Relaxed structures from a DFT study of CH3CH2I adsorbed on Mo(110) precovered with 1.1 PhMe per nm²

They can include metastable forms and reference structures, such as a clean host or a free molecule. Learned potentials proposed many of the starting structures, and made any amorphous part.

A slab (C16H21IMo100), relaxed in rev-vdW-DF2 with the first 50 atoms held:
138
Lattice="13.6343 0 0 -4.5448 12.8545 0 0 0 25" pbc="T T F"
Mo 0 0 6
Mo 2.727 0 6
Mo 5.454 0 6
Mo 8.181 0 6
Mo 10.907 0 6
Mo -0.909 2.571 6
Mo 1.818 2.571 6
Mo 4.545 2.571 6
Mo 7.272 2.571 6
Mo 9.998 2.571 6
Mo -1.818 5.142 6
Mo 0.909 5.142 6
Mo 3.636 5.142 6
Mo 6.363 5.142 6
Mo 9.089 5.142 6
Mo -2.727 7.713 6
Mo 0 7.713 6
Mo 2.727 7.713 6
Mo 5.454 7.713 6
Mo 8.181 7.713 6
Mo -3.636 10.284 6
Mo -0.909 10.284 6
Mo 1.818 10.284 6
Mo 4.545 10.284 6
Mo 7.272 10.284 6
Mo 0.909 1.286 8.226
Mo 3.636 1.286 8.226
Mo 6.363 1.286 8.226
Mo 9.089 1.286 8.226
Mo 11.816 1.286 8.226
Mo 0 3.856 8.226
Mo 2.727 3.856 8.226
Mo 5.454 3.856 8.226
Mo 8.181 3.856 8.226
Mo 10.907 3.856 8.226
Mo -0.909 6.427 8.226
Mo 1.818 6.427 8.226
Mo 4.545 6.427 8.226
Mo 7.272 6.427 8.226
Mo 9.999 6.427 8.226
Mo -1.818 8.998 8.226
Mo 0.909 8.998 8.226
Mo 3.636 8.998 8.226
Mo 6.363 8.998 8.226
Mo 9.089 8.998 8.226
Mo -2.727 11.569 8.226
Mo 0 11.569 8.226
Mo 2.727 11.569 8.226
Mo 5.454 11.569 8.226
Mo 8.181 11.569 8.226
Mo 8.183 0.01 10.443
Mo -0.904 2.567 10.44
Mo 1.809 2.585 10.449
Mo 6.36 5.126 10.446
Mo 0.918 5.15 10.447
Mo -0.01 7.707 10.445
Mo -3.627 10.289 10.447
Mo 1.811 10.286 10.44
Mo 6.359 12.842 10.448
Mo 2.725 0.002 10.477
Mo 13.615 0.003 10.454
Mo 4.543 2.565 10.453
Mo 7.265 2.57 10.459
Mo 10.004 2.569 10.467
Mo -1.815 5.14 10.467
Mo 3.637 5.136 10.462
Mo 9.077 5.149 10.451
Mo -2.726 7.719 10.459
Mo 2.721 7.718 10.461
Mo 5.469 7.703 10.459
Mo 8.178 7.715 10.464
Mo -0.896 10.273 10.451
Mo 4.544 10.288 10.471
Mo 7.279 10.29 10.464
Mo 0.925 12.848 10.453
Mo 3.646 1.295 12.573
Mo 6.347 1.296 12.593
Mo 9.079 1.287 12.566
Mo 2.738 3.833 12.59
Mo 5.461 3.849 12.591
Mo 8.175 3.861 12.604
Mo 10.842 3.9 12.613
Mo -0.909 6.437 12.579
Mo 1.805 6.419 12.566
Mo 4.53 6.417 12.586
Mo 7.294 6.406 12.646
Mo 10.027 6.427 12.606
Mo -1.82 9.009 12.596
Mo 3.69 8.96 12.593
Mo 9.127 9.005 12.571
Mo -2.731 11.553 12.566
Mo 5.465 11.578 12.581
Mo 8.198 11.572 12.591
Mo 11.823 1.299 12.675
Mo -0.001 3.843 12.673
Mo 0.908 9.011 12.68
Mo 6.328 9.029 12.661
Mo 2.719 11.565 12.685
Mo 0.926 1.274 12.765
Mo -0.016 11.585 12.76
C 12.007 3.055 14.617
C 2.56 9.818 14.582
C 13.04 0.815 14.831
C 0.833 2.852 14.839
H 3.452 9.194 14.833
C 1.542 12.044 14.848
C 0.749 1.393 14.941
C 11.854 1.626 14.859
C -0.335 3.688 14.856
H 11.119 3.678 14.876
C 1.277 9.171 14.87
C 0.113 9.996 14.91
C 2.747 11.251 14.864
C 0.22 11.441 14.944
I 7.336 7.874 15.044
H 4.235 6.717 15.082
H 6.17 0.229 15.194
H 1.775 3.296 15.187
H 8.402 12.629 15.173
H 10.943 1.242 15.323
H -0.29 4.677 15.316
H 1.255 8.175 15.318
H -0.829 9.556 15.257
H 4.866 11.218 15.335
H -0.577 12.01 15.424
H 2.773 1.063 15.628
H -2.795 12.454 15.623
H 4.064 12.789 15.623
C 3.931 11.698 15.686
C 1.755 0.685 15.818
H 5.138 5.455 15.97
C 4.649 6.434 16.078
C 5.574 7.484 16.603
H 3.767 6.307 16.733
H 5.143 8.487 16.702
H 3.796 11.428 16.752
H 1.522 0.845 16.889
H 6.156 7.203 17.488

A slab (C16H21IMo100), relaxed in rev-vdW-DF2 with the first 50 atoms held:
138
Lattice="13.6343 0 0 -4.5448 12.8545 0 0 0 25" pbc="T T F"
Mo 0 0 6
Mo 2.727 0 6
Mo 5.454 0 6
Mo 8.181 0 6
Mo 10.907 0 6
Mo -0.909 2.571 6
Mo 1.818 2.571 6
Mo 4.545 2.571 6
Mo 7.272 2.571 6
Mo 9.998 2.571 6
Mo -1.818 5.142 6
Mo 0.909 5.142 6
Mo 3.636 5.142 6
Mo 6.363 5.142 6
Mo 9.089 5.142 6
Mo -2.727 7.713 6
Mo 0 7.713 6
Mo 2.727 7.713 6
Mo 5.454 7.713 6
Mo 8.181 7.713 6
Mo -3.636 10.284 6
Mo -0.909 10.284 6
Mo 1.818 10.284 6
Mo 4.545 10.284 6
Mo 7.272 10.284 6
Mo 0.909 1.286 8.226
Mo 3.636 1.286 8.226
Mo 6.363 1.286 8.226
Mo 9.089 1.286 8.226
Mo 11.816 1.286 8.226
Mo 0 3.856 8.226
Mo 2.727 3.856 8.226
Mo 5.454 3.856 8.226
Mo 8.181 3.856 8.226
Mo 10.907 3.856 8.226
Mo -0.909 6.427 8.226
Mo 1.818 6.427 8.226
Mo 4.545 6.427 8.226
Mo 7.272 6.427 8.226
Mo 9.999 6.427 8.226
Mo -1.818 8.998 8.226
Mo 0.909 8.998 8.226
Mo 3.636 8.998 8.226
Mo 6.363 8.998 8.226
Mo 9.089 8.998 8.226
Mo -2.727 11.569 8.226
Mo 0 11.569 8.226
Mo 2.727 11.569 8.226
Mo 5.454 11.569 8.226
Mo 8.181 11.569 8.226
Mo 1.818 2.579 10.436
Mo 4.54 2.571 10.445
Mo 9.998 2.571 10.435
Mo 11.813 5.144 10.437
Mo 0.007 7.724 10.446
Mo 5.459 7.715 10.448
Mo 1.814 10.272 10.445
Mo 9.995 10.273 10.447
Mo 3.637 12.851 10.437
Mo 2.719 -0.001 10.465
Mo 10.898 0.022 10.454
Mo 7.281 2.571 10.478
Mo 12.721 2.57 10.478
Mo 0.901 5.149 10.467
Mo 3.633 5.138 10.457
Mo 6.357 5.147 10.452
Mo 9.096 5.121 10.457
Mo -2.708 7.71 10.45
Mo 2.733 7.708 10.471
Mo 8.204 7.703 10.462
Mo -0.919 10.289 10.471
Mo 4.525 10.285 10.451
Mo 7.248 10.298 10.456
Mo -4.536 12.849 10.461
Mo 0.922 12.847 10.459
Mo 11.824 1.246 12.58
Mo 3.657 1.287 12.565
Mo 6.316 1.329 12.61
Mo 0.044 3.819 12.607
Mo 2.729 3.87 12.594
Mo 5.447 3.866 12.606
Mo 8.148 3.894 12.585
Mo 1.838 6.426 12.588
Mo 4.549 6.422 12.617
Mo 7.236 6.444 12.586
Mo -1.837 9.003 12.591
Mo 0.91 8.997 12.574
Mo 3.657 8.986 12.589
Mo 6.37 8.98 12.581
Mo 9.085 9.007 12.581
Mo 8.186 11.542 12.559
Mo -0.006 11.57 12.582
Mo 0.887 1.308 12.661
Mo 9.086 1.264 12.666
Mo 10.904 3.877 12.664
Mo -0.92 6.425 12.679
Mo 9.976 6.448 12.743
Mo -2.679 11.546 12.674
Mo 5.471 11.548 12.744
Mo 2.738 11.573 12.68
C 7.515 0.492 14.617
C -1.167 4.63 14.619
C 9.972 0.246 14.805
C 8.819 1.107 14.848
C 11.163 4.015 14.847
C 10.009 4.875 14.803
C -2.169 6.887 14.832
C 3.969 11.089 14.829
H 6.639 1.129 14.879
H -0.291 3.996 14.885
C -0.996 6.058 14.863
C 10.11 6.335 14.919
C 5.325 11.64 14.921
C 2.798 11.919 14.864
H 10.93 0.668 15.143
H 9.05 4.452 15.138
I -3.438 12.812 15.098
H -2.06 7.923 15.18
H 3.86 10.052 15.175
H 8.88 2.079 15.343
H 11.098 3.04 15.335
H -0.082 6.427 15.331
H 1.882 11.548 15.328
H 3.763 0.399 15.542
H 2.745 2.725 15.649
H 8.075 6.702 15.58
H 9.114 8.144 15.584
H 6.297 9.825 15.598
H 7.35 11.255 15.599
C 9.099 7.058 15.781
C 6.322 10.911 15.793
C 2.975 0.665 16.264
C 2.871 2.132 16.572
H 9.316 6.9 16.855
H 6.097 11.075 16.866
H 2.987 0 17.136
H 3.799 2.485 17.054
H 2.034 2.355 17.251

A slab (C16H21IMo100), relaxed in rev-vdW-DF2 with the first 50 atoms held:
138
Lattice="13.6343 0 0 -4.5448 12.8545 0 0 0 25" pbc="T T F"
Mo 0 0 6
Mo 2.727 0 6
Mo 5.454 0 6
Mo 8.181 0 6
Mo 10.907 0 6
Mo -0.909 2.571 6
Mo 1.818 2.571 6
Mo 4.545 2.571 6
Mo 7.272 2.571 6
Mo 9.998 2.571 6
Mo -1.818 5.142 6
Mo 0.909 5.142 6
Mo 3.636 5.142 6
Mo 6.363 5.142 6
Mo 9.089 5.142 6
Mo -2.727 7.713 6
Mo 0 7.713 6
Mo 2.727 7.713 6
Mo 5.454 7.713 6
Mo 8.181 7.713 6
Mo -3.636 10.284 6
Mo -0.909 10.284 6
Mo 1.818 10.284 6
Mo 4.545 10.284 6
Mo 7.272 10.284 6
Mo 0.909 1.286 8.226
Mo 3.636 1.286 8.226
Mo 6.363 1.286 8.226
Mo 9.089 1.286 8.226
Mo 11.816 1.286 8.226
Mo 0 3.856 8.226
Mo 2.727 3.856 8.226
Mo 5.454 3.856 8.226
Mo 8.181 3.856 8.226
Mo 10.907 3.856 8.226
Mo -0.909 6.427 8.226
Mo 1.818 6.427 8.226
Mo 4.545 6.427 8.226
Mo 7.272 6.427 8.226
Mo 9.999 6.427 8.226
Mo -1.818 8.998 8.226
Mo 0.909 8.998 8.226
Mo 3.636 8.998 8.226
Mo 6.363 8.998 8.226
Mo 9.089 8.998 8.226
Mo -2.727 11.569 8.226
Mo 0 11.569 8.226
Mo 2.727 11.569 8.226
Mo 5.454 11.569 8.226
Mo 8.181 11.569 8.226
Mo 2.734 0.01 10.446
Mo 10.914 0.002 10.435
Mo 4.535 2.563 10.447
Mo 9.999 2.566 10.445
Mo -1.812 5.138 10.45
Mo 0.909 5.148 10.449
Mo 6.359 5.142 10.438
Mo 8.18 7.713 10.435
Mo -3.635 10.279 10.438
Mo 1.809 10.276 10.444
Mo 1.81 2.576 10.471
Mo 7.26 2.58 10.461
Mo 12.722 2.567 10.457
Mo 3.643 5.123 10.453
Mo 9.086 5.151 10.478
Mo -0.014 7.73 10.46
Mo 2.748 7.694 10.456
Mo 5.477 7.712 10.453
Mo 10.888 7.713 10.46
Mo -0.919 10.301 10.455
Mo 4.536 10.29 10.46
Mo 7.272 10.278 10.478
Mo -4.534 12.848 10.469
Mo 0.916 12.845 10.47
Mo 3.637 12.847 10.464
Mo 0.899 1.306 12.592
Mo 3.636 1.285 12.569
Mo 6.367 1.278 12.583
Mo 9.085 1.306 12.568
Mo 11.825 1.292 12.593
Mo 8.234 3.825 12.611
Mo -0.008 3.86 12.616
Mo 2.708 3.874 12.589
Mo 10.917 3.852 12.606
Mo -0.886 6.397 12.586
Mo 1.794 6.43 12.582
Mo 10.041 6.406 12.583
Mo 0.919 8.998 12.578
Mo 3.61 8.994 12.559
Mo 6.327 8.993 12.58
Mo 0.011 11.553 12.595
Mo 8.131 11.605 12.605
Mo 5.454 3.867 12.684
Mo 4.519 6.44 12.742
Mo 7.253 6.418 12.667
Mo -1.787 8.979 12.737
Mo 9.114 8.997 12.665
Mo -2.733 11.561 12.693
Mo 2.69 11.604 12.674
Mo 5.482 11.556 12.656
C 7.035 4.673 14.621
C 9.331 10.779 14.585
C 4.574 4.878 14.824
C 7.189 6.108 14.848
C 5.997 6.915 14.802
C -1.861 10.577 14.83
C 5.742 4.045 14.866
H 7.924 4.055 14.887
C 4.65 6.34 14.917
C 10.339 8.535 14.873
C -1.973 9.127 14.923
C 9.16 9.346 14.852
C -3.019 11.439 14.872
H 8.441 11.398 14.854
H 6.082 7.958 15.14
I 4.122 11.303 15.09
H 3.629 4.435 15.167
H 10.256 7.495 15.212
H -0.91 11.007 15.176
H 5.686 3.06 15.331
H 8.085 6.486 15.345
H 8.245 8.99 15.331
H 0.764 0.544 15.409
H -1.165 8.565 15.398
H 2.52 0.347 15.641
H 6.562 0.848 15.577
H 9.1 1.112 15.588
H 2.619 6.661 15.602
H 3.623 8.124 15.603
C -2.995 12.687 15.721
C 3.637 7.04 15.795
C 8.564 0.44 16.273
C 7.13 0.809 16.525
H -3.17 12.438 16.785
H 3.869 6.878 16.866
H 7.067 1.808 16.992
H 6.628 0.093 17.194
H 9.159 0.225 17.169

A slab (C16H21IMo100), relaxed in rev-vdW-DF2 with the first 50 atoms held:
138
Lattice="13.6343 0 0 -4.5448 12.8545 0 0 0 25" pbc="T T F"
Mo 0 0 6
Mo 2.727 0 6
Mo 5.454 0 6
Mo 8.181 0 6
Mo 10.907 0 6
Mo -0.909 2.571 6
Mo 1.818 2.571 6
Mo 4.545 2.571 6
Mo 7.272 2.571 6
Mo 9.998 2.571 6
Mo -1.818 5.142 6
Mo 0.909 5.142 6
Mo 3.636 5.142 6
Mo 6.363 5.142 6
Mo 9.089 5.142 6
Mo -2.727 7.713 6
Mo 0 7.713 6
Mo 2.727 7.713 6
Mo 5.454 7.713 6
Mo 8.181 7.713 6
Mo -3.636 10.284 6
Mo -0.909 10.284 6
Mo 1.818 10.284 6
Mo 4.545 10.284 6
Mo 7.272 10.284 6
Mo 0.909 1.286 8.226
Mo 3.636 1.286 8.226
Mo 6.363 1.286 8.226
Mo 9.089 1.286 8.226
Mo 11.816 1.286 8.226
Mo 0 3.856 8.226
Mo 2.727 3.856 8.226
Mo 5.454 3.856 8.226
Mo 8.181 3.856 8.226
Mo 10.907 3.856 8.226
Mo -0.909 6.427 8.226
Mo 1.818 6.427 8.226
Mo 4.545 6.427 8.226
Mo 7.272 6.427 8.226
Mo 9.999 6.427 8.226
Mo -1.818 8.998 8.226
Mo 0.909 8.998 8.226
Mo 3.636 8.998 8.226
Mo 6.363 8.998 8.226
Mo 9.089 8.998 8.226
Mo -2.727 11.569 8.226
Mo 0 11.569 8.226
Mo 2.727 11.569 8.226
Mo 5.454 11.569 8.226
Mo 8.181 11.569 8.226
Mo 2.735 0.01 10.446
Mo 10.915 0.002 10.435
Mo 4.535 2.563 10.447
Mo 9.999 2.566 10.445
Mo -1.812 5.138 10.45
Mo 0.909 5.149 10.448
Mo 6.359 5.143 10.438
Mo 8.181 7.713 10.435
Mo -3.634 10.279 10.438
Mo 1.809 10.277 10.444
Mo 1.81 2.576 10.471
Mo 7.26 2.58 10.461
Mo 12.722 2.568 10.457
Mo 3.643 5.123 10.453
Mo 9.086 5.152 10.478
Mo -0.014 7.73 10.46
Mo 2.748 7.695 10.456
Mo 5.477 7.712 10.453
Mo 10.888 7.713 10.46
Mo -0.919 10.301 10.455
Mo 4.536 10.29 10.46
Mo 7.272 10.278 10.478
Mo -4.534 12.848 10.469
Mo 0.916 12.845 10.47
Mo 3.637 12.847 10.464
Mo 0.899 1.306 12.592
Mo 3.636 1.286 12.569
Mo 6.367 1.279 12.582
Mo 9.086 1.307 12.567
Mo 11.826 1.292 12.592
Mo 8.234 3.826 12.611
Mo -0.008 3.861 12.616
Mo 2.708 3.874 12.589
Mo 10.917 3.853 12.606
Mo -0.886 6.398 12.586
Mo 1.794 6.43 12.582
Mo 10.041 6.407 12.583
Mo 0.92 8.998 12.578
Mo 3.61 8.995 12.559
Mo 6.327 8.994 12.58
Mo 0.012 11.553 12.596
Mo 8.131 11.606 12.604
Mo 5.454 3.868 12.684
Mo 4.519 6.44 12.741
Mo 7.254 6.419 12.666
Mo -1.786 8.979 12.736
Mo 9.115 8.998 12.665
Mo -2.733 11.562 12.692
Mo 2.691 11.605 12.674
Mo 5.483 11.556 12.655
C 7.036 4.675 14.622
C 9.333 10.783 14.585
C 4.575 4.883 14.824
C 7.191 6.11 14.848
C 6 6.918 14.801
C -1.858 10.581 14.828
C 5.742 4.048 14.866
H 7.924 4.056 14.888
C 4.653 6.344 14.917
C 10.341 8.539 14.875
C -1.97 9.131 14.923
C 9.163 9.35 14.853
C -3.016 11.444 14.871
H 8.443 11.402 14.855
H 6.086 7.962 15.138
I 4.126 11.314 15.092
H 3.629 4.441 15.168
H 10.258 7.499 15.214
H -0.907 11.011 15.173
H 5.686 3.064 15.332
H 8.088 6.487 15.345
H 8.247 8.995 15.332
H 0.767 0.549 15.408
H -1.162 8.57 15.398
H 2.524 0.351 15.638
H 6.594 0.882 15.569
H 9.134 1.123 15.56
H 2.622 6.668 15.601
H 3.628 8.13 15.6
C -2.991 12.691 15.719
C 3.64 7.046 15.793
C 8.597 0.462 16.256
C 7.169 0.849 16.514
H -3.164 12.443 16.784
H 3.872 6.886 16.865
H 7.12 1.856 16.968
H 6.665 0.148 17.196
H 9.196 0.25 17.15
